First-principles data

1. 4H-carborundum, Er_Si center, polytype 4H, cubic (k) Si site, charge state -1, direction-averaged, carrier scattering of phonons omitted: r2SCAN + T-matrix and Boltzmann transport (remark: this method missed its lab check on dopants that give free carriers; the defect's scattering is probably a little low) critical defect density nc for a 10% loss of lattice thermal conductivity (LTC) at 300 K 1.6e+18 cm^-3, critical defect density nc for a 50% loss of lattice thermal conductivity (LTC) at 300 K 3.2e+19 cm^-3